When an individual Mo adatom on Pt(111) in the presence of 0.25 ML of coadsorbed Cl is calculated with r2SCAN+rVV10 (remark: this method missed its lab check on metal adatoms; it has partly or wholly broken a bond of the surface; the program warned about an electronic state; the slab's magnetism may be an artefact; the clean slab's structure differs between functionals; the added element's arrangement is assumed), the adatom adsorption energy E_ads (gas-phase atom as zero, negative if bound) is -7.279 eV.
We ran r2SCAN+rVV10 on Ag/Ta(110) (single adatom, 3% biaxial tensile strain) (remark: this method missed its lab check on metal adatoms; the program warned about an electronic state) and found that its adatom adsorption energy E_ads (gas-phase atom as zero, negative if bound) is -3.432 eV.
When a single indium adatom on a bare AlN(10-10) surface is calculated with HSE06+D3(BJ)//r2SCAN+rVV10 (remark: the same calculation in r2SCAN+rVV10 missed its lab check on metal adatoms; D3's coefficients switch near this geometry), the adatom adsorption energy E_ads (gas-phase atom as zero, negative if bound) is -2.228 eV.
When a Zn adatom on Cu(110) is calculated with PBEsol (remark: the same calculation in r2SCAN+rVV10 missed its lab check on metal adatoms), the adatom adsorption energy E_ads (gas-phase atom as zero, negative if bound) is -1.850 eV.
When a single W adatom on Al(111) with Ge in a quarter of its top layer is calculated with PBEsol (remark: the same calculation in r2SCAN+rVV10 missed its lab check on metal adatoms; the adatom is metastable, as it's lower once it enters or rearranges the surface; functionals disagree on its spin; the added element's arrangement is assumed), the adatom adsorption energy E_ads (gas-phase atom as zero, negative if bound) is -5.202 eV.
We ran PBEsol on a single Ge adatom on Ge(100)-(2×1), with one H on each dimer atom (remark: not checked against measurements) and found that its adatom adsorption energy E_ads (gas-phase atom as zero, negative if bound) is -2.836 eV.
We ran PBEsol on a Sb adatom on Ru(10-10) (remark: not checked against measurements) and found that its adatom adsorption energy E_ads (gas-phase atom as zero, negative if bound) is -5.534 eV.
When a single Al adatom on monolayer h-BN under 3% of biaxial tension is calculated with r2SCAN+rVV10 (remark: this method missed its lab check on metal adatoms), the adatom adsorption energy E_ads (gas-phase atom as zero, negative if bound) is -0.356 eV.